Task: estimate the r2SCAN meta-GGA result for triclinic Ga<sub>7</sub>RuB<sub>8</sub>F<sub>32</sub> in P1, #1.
Answer: D<sub>calc</sub> 3.05 g/cm3, signed distance to the hull of all other phases (positive above) 131 meV per atom and atomisation energy per atom 4.71 eV/atom

Q: What does r2SCAN meta-GGA give for NiAs-type TiSb?
A: The D<sub>calc</sub> is 6.38 g/cm3, the signed distance to the hull of all other phases (positive above) is -54 meV per atom, the atomisation energy per atom is 4.16 eV/atom and the electronic DOS g(E<sub>F</sub>) is 0.77 per eV per atom.

Task: estimate the r2SCAN meta-GGA result for cubic Mg-Au-In compound MgAuIn in F-43m, #216.
Answer: D<sub>calc</sub> 8.31 g/cm3, signed distance to the hull of all other phases (positive above) -37 meV per atom, atomisation energy per atom 2.97 eV/atom and electronic DOS g(E<sub>F</sub>) 0.38 per eV per atom

Task: estimate the r2SCAN meta-GGA result for orthorhombic ordered Hf<sub>3</sub>Sn<sub>0.125</sub>Si<sub>1.875</sub> in Imm2, #44.
Answer: D<sub>calc</sub> 11.00 g/cm3, signed distance to the hull of all other phases (positive above) 20 meV per atom, atomisation energy per atom 6.45 eV/atom and electronic DOS g(E<sub>F</sub>) 0.61 per eV per atom

Task: estimate the r²SCAN+rVV10 result for rhombohedral TbB (terbium boride) in R-3m, #166.
Answer: D<sub>calc</sub> 8.28 g/cm3, signed distance to the hull of all other phases (positive above) 32 meV per atom and electronic DOS g(E<sub>F</sub>) 0.62 per eV per atom

Task: estimate the r2SCAN meta-GGA result for orthorhombic Er-Ag-In compound Er<sub>6</sub>Ag<sub>2</sub>In in Immm, #71.
Answer: D<sub>calc</sub> 9.17 g/cm3, signed distance to the hull of all other phases (positive above) 40 meV per atom and electronic DOS g(E<sub>F</sub>) 0.88 per eV per atom

Q: What does r2SCAN meta-GGA give for orthorhombic Y-Co-Al compound YCoAl<sub>2</sub> in Cmcm, #63?
A: The D<sub>calc</sub> is 4.75 g/cm3, the signed distance to the hull of all other phases (positive above) is 15 meV per atom, the atomisation energy per atom is 4.50 eV/atom and the electronic DOS g(E<sub>F</sub>) is 0.74 per eV per atom.

Q: What does r2SCAN meta-GGA give for monoclinic HfTeO<sub>5</sub> in C2/c, #15?
A: The D<sub>calc</sub> is 7.34 g/cm3, the signed distance to the hull of all other phases (positive above) is -24 meV per atom and the atomisation energy per atom is 5.45 eV/atom.